1. beta-silicon nitride in P6<sub>3</sub>/m, pair made of a B-on-Si substitution and a N vacancy, on N bonded to 3 Si at 1.73 Å on average, magnetization 1 μB per cell at charge -1 and 0 μB per cell at charge -2: HISS (remark: one charge is never the lowest (negative U); the pair isn't bound at some charges; one vibration describes it poorly; such barriers missed their lab check, and real ones can be far lower) classical capture barrier from the configuration-coordinate curves (electron capture at charge -1) 0.28 eV, Marcus capture barrier (electron capture at charge -1) 0.05 eV, Marcus capture barrier (hole capture at charge -2) 1.15 eV
2. fluorinated (001) surface of monoclinic HfO<sub>2</sub> with 7.6 bridging F per nm², recoil ejection of Hf from the surface, kick 50° from the outward normal at a random open azimuth to the Hf atom, which has 4 Hf-O and 2 Hf-F bonds to the surface and lies 1.13 Å below the highest atom, 1.06 nm² cell at 0 K: r2SCAN molecular dynamics (remark: not checked against measurements) outward kinetic energy left to the HfO2 once it has escaped (estimated after a recoil of 41.04 eV) 3.99 eV, outward kinetic energy left to the HfO2 once it has escaped (estimated after a recoil of 55.8 eV) 9.39 eV
3. initially bare Si(100), with buckled dimers (p(2×2)), after adding 10.2 Cl per nm², one impact of a neutral 25 eV Ar atom, incident along the normal, on a line that passes 1.95 Å from Cl 1.1 Å below the top and 1.75 Å from Si 4.3 Å below the top, slab at 0 K: RPBE on r2SCAN geometries (remark: not checked against measurements; a longer run might end differently; one trajectory, not a mean) lasting energy change (of the relaxed slab and whatever left it, at rest, over the untouched slab and the free projectile) 1.12 eV
4. oxygen vacancy in amorphous gallium–zinc oxide (Ga:Zn atomic ratio 1:1), E<sub>F</sub> = E<sub>C</sub>, 32 sampled sites capable of trapping electrons: HISS (remark: a learned potential made the glass; not checked against measurements) share of sites whose stable charge is +2 12 %
5. bare Ru(0001), band of the bend of CH bonded to two C and two Ru (mixed with the bend of CH bonded to two C and Ru; C-C stretch of CH bonded to two C and Ru; the 2nd highest in wavenumber of 3 such; one mode per cell) at the reacting site after the step RuCp2 → C10H9Ru* + H* (RuCp2 dissociates at a C-H bond of a ring), 1.0 nm² cell: r2SCAN+rVV10 (remark: not checked against measurements; the product may have lower forms) infrared intensity (per cell, field normal to the surface) 0.0 km/mol
6. Si–N bond scission by N(CH<sub>3</sub>)<sub>4</sub>⁺/OH⁻ in water for the SiH(OH)<sub>2</sub>-NHSiH<sub>3</sub> cluster model of silicon nitride, explicit solvation by 3 extra waters, 1 molar etchant in preassociated form, associative channel: B3LYP-D4/C-PCM (remark: this method missed its lab check; ωB97M-V's Si-N barriers are far below those from measured etch rates) Gibbs energy rise at 25 °C (between the two points that set ωB97M-V's barrier) 79.7 kJ/mol
7. bixbyite indium sesquioxide in Ia-3, pair made of a Mo-on-In substitution and the F interstitial, charge 0, spin 1, on the In site with 6 O at a mean 2.19 Å, about C1 symmetry, nucleus: In with 6 O at 2.11 to 2.21 Å, 3.41 Å from the atom with the most spin: PBEsol on HSE06 geometries (remark: the isotropic part lacks core polarization) isotropic ¹¹⁵In hyperfine coupling a 133 MHz, axial ¹¹⁵In hyperfine coupling b (A∥ = a + 2b) 0.84 MHz
8. non-crystalline In–Ga–Zn oxide with [In]:[Ga]:[Zn] = 3:2:1, O atom (bonded to 1 Ga and 2 Zn; 3.19 Å from the defect) at interstitial H (charge -1; as a hydroxyl; nearest metals In at 2.4 Å, Zn at 2.4 Å, In at 2.5 Å, Ga at 2.6 Å and In at 3.1 Å): r²SCAN (remark: such values missed their lab check; a learned potential made the glass; metals trap two of the electrons, and in HSE06 such forms are almost never as stable as charge +1; the sign means little, as η is near 1) quadrupole coupling C_Q of ¹⁷O 4.14 MHz, field-gradient asymmetry η 0.98
9. alpha-aluminium oxide, pair made of a C-on-O substitution and a Ga-on-Al substitution, most stable configuration of each charge state: DD-r2SCAN (remark: the supercell may bias an open shell's anisotropy; not checked against measurements) lowest principal value of the elastic dipole (positive if it expands the crystal) (charge 0) 10.3 eV, middle principal value of the elastic dipole (positive if it expands the crystal) (charge 0) 10.5 eV, highest principal value of the elastic dipole (positive if it expands the crystal) (charge 0) 20.9 eV
10. bare Ti(0001), surface Ti atom (bonded to H and 10 Ti; 0.2 Å below the adsorbate-free surface's top heavy atom) beside reacted acetylacetone (enol) (split into C5H7O (on Ti), O (on Ti) and H (on Ti)), coverage 0.84 per nm²: r2SCAN+rVV10 (remark: other products may be lower) bond length Ti-H 1.88 Å, shortest bond length Ti-Ti 2.71 Å, longest bond length Ti-Ti 3.80 Å
11. clean rutile TiO<sub>2</sub>(110), O atom (in ClMoO2; bonded to Mo) of reacted MoO2Cl2 (split into ClMoO2 (on O and Ti) and Cl (on Ti)), adsorbate coverage of 0.87 per nm²: r2SCAN ΔSCF on r2SCAN+rVV10 geometries (remark: not checked against measurements; other products may be lower) core-level O 1s binding-energy shift (relative to O bonded to Mo in gaseous MoO2Cl2) -1.28 eV, initial-state part of the O 1s shift (relative to O bonded to Mo in gaseous MoO2Cl2) 0.22 eV, final-state (screening) part of the O 1s shift (relative to O bonded to Mo in gaseous MoO2Cl2) -1.50 eV
12. ordered Ga<sub>0.125</sub>Al<sub>0.875</sub>N in Cm, Ir-on-Al substitution, alloy with ordered site occupancy, 4b crystallographic site with 4 adjacent nitrogen atoms, 1.89 Å away on average: r2SCAN with HSE06 band edges (remark: a charge may not be stable) lowest stable charge -3 e
13. 4H-silicon carbide in P6<sub>3</sub>mc, pair made of a Be-on-Si substitution and a Sc-on-Si substitution, 4H polytype, charge 0, spin 1/2, on the quasi-cubic site of Si and the quasi-cubic site of Si, about C1 symmetry, nucleus: Si with 3 C at 1.81 to 1.83 Å, 2.93 Å from the atom with the most spin: HSE06 (remark: the isotropic part lacks core polarization) isotropic ²⁹Si hyperfine coupling a -2.27 MHz, axial ²⁹Si hyperfine coupling b (A∥ = a + 2b) -5.22 MHz
14. pristine Rh(111), C atom (in CO; bonded to O, and to 3 Rh of the surface; one of 2 alike) of the adsorbed product of the step Co(C5H5)(CO)* → Co(C5H5)* + CO* (earlier: CoCp(CO)2 dissociates at its bond to CO), adsorbate coverage of 1.01 per nm²: PBEsol ΔSCF on r2SCAN+rVV10 geometries (remark: not checked against measurements; may be in another magnetic state; the product may have lower forms) core-level C 1s binding-energy shift (relative to C bonded to O and Co in gaseous CoCp(CO)2, after adding the adsorbate-free surface's work function) -2.16 eV
15. low-density amorphous InGaZnO<sub>4</sub> (4.75 g/cm³), O atom (neighbours Ga at 1.85 Å (which has 4 O), In at 2.20 Å (4 O), In at 2.22 Å (5 O), In at 2.32 Å (4 O); 2.76 Å from the defect) at an O vacancy with one H 3.1 Å away (charge 0; as H on metal; the missing O was bonded to 1 In, 1 Ga and 1 Zn; the metals nearest to the vacant site are In at 1.7 Å, Zn at 2.2 Å, Zn at 3.2 Å, In at 3.4 Å and Ga at 3.4 Å): LAK on r2SCAN geometries (remark: not checked against measurements; a learned potential made the glass; this form is never the stable one in HSE06) isotropic ¹⁷O hyperfine coupling -54.7 MHz, principal ¹⁷O hyperfine value (smallest in size) -46.2 MHz, principal ¹⁷O hyperfine value (middle in size) -46.7 MHz, principal ¹⁷O hyperfine value (largest in size) -71.4 MHz
16. In-Ga-O in the amorphous phase (In:Ga at. ratio 1:5), O vacancy holding one H (charge +1): r²SCAN (remark: not checked against measurements; a learned potential made the glass; with the core hole its sign may differ; some sites aren't minima in HSE06; some sites include a lasting rearrangement of the glass) scatter (1σ) of the initial-state O 1s binding-energy shift (among 24 sites, each averaged over the O within 4 Å of the defect, relative to the same atoms without it) 0.12 eV
17. amorphous In-Ga-Zn oxide (In:Ga:Zn = 3:1:1), Zn atom (bonded to 5 O; to 4 O without the defect; 3.97 Å from the defect) at interstitial H (charge -1; as H on metal; nearest metals Zn at 1.6 Å, Ga at 1.8 Å, In at 3.1 Å, In at 3.3 Å and In at 3.3 Å): HSE06 on r2SCAN geometries (remark: such values missed their lab check; a learned potential made the glass; usually not the lowest form at this charge) quadrupole coupling C_Q of ⁶⁷Zn 18.5 MHz
18. amorphous In-Zn oxide (In:Zn = 1:3), O atom (bonded to 1 In and 3 Zn at 1.98 to 2.07 Å), defect-free, quenched sample 5: r²SCAN (remark: such values missed their lab check; a learned potential made the glass) quadrupole coupling C_Q of ¹⁷O 3.71 MHz, field-gradient asymmetry η 0.74
19. bilayer of SnSSe (S-Sn-Se from the bottom) sliding from AbC AbC to AbC BcA stacking, bottom-up stacking notation, uppercase anions: optB86b-vdW (remark: not checked against measurements; sensitive to the choice of valence shells) interlayer binding energy (in AbC AbC stacking) 20.73 meV/Å², sliding barrier (out of AbC AbC stacking) 32.00 meV per unit cell, sliding barrier per area (out of AbC AbC stacking) 2.627 meV/Å², sliding barrier (out of AbC BcA stacking) 7.56 meV per unit cell, peak interlayer shear stress (out of AbC AbC stacking) 502 MPa
20. gaseous AlCl2(NSi2H6), name: dichloro(disilylamido)aluminium: binary-encounter-Bethe (BEB) theory on Hartree-Fock orbitals with an ωB97M-V threshold (remark: this method missed its lab check) peak total electron-impact ionization cross section 17.9 Å²
21. dissociation of adsorbed CH<sub>3</sub>C(CH<sub>2</sub>)NH<sub>2</sub> into adsorbed CH<sub>3</sub>C(CH)NH<sub>2</sub> and H on the Co/Si-terminated CoSi<sub>2</sub>(110) surface: RPBE//rev-vdW-DF2 (remark: not checked against measurements) reaction energy (each species adsorbed separately) 0.27 eV
22. atomic Co adsorbed on Co/Si-terminated CoSi(100) precovered with 15.4 Si per nm², slab area 1.56 × 10⁻¹⁴ cm² per cell: rev-vdW-DF2 (remark: the surface itself rearranges; the layer is metastable) shortest bond from adsorbate Co to surface Si 2.29 Å, shortest bond from adsorbate Co to surface Co 2.65 Å
23. bare Mo(110), band of the symmetric Mo-N stretch of NH2 bonded to two Mo (one mode per cell) at the reacting site before the step NH2* → NH* + H* (earlier: NH2 is adsorbed alone), 1.1 nm² cell: PBEsol (remark: such values missed their lab check in r2SCAN+rVV10) harmonic wavenumber 517 cm-1
24. polar orthorhombic Hf<sub>0.5</sub>Zr<sub>0.5</sub>O<sub>2</sub> (S.G. 29, Pca21), 3.12% O site vacancies, uncompensated, biaxially strained (0%) (111) film, single Hf<sub>16</sub>Zr<sub>16</sub>O<sub>62</sub> SQS, coherent polarization reversal, O-crossing path through Pbcm (cation planes traversed): HSE06 on r2SCAN+rVV10 geometries (remark: not checked against measurements) switching barrier 167.5 meV per formula unit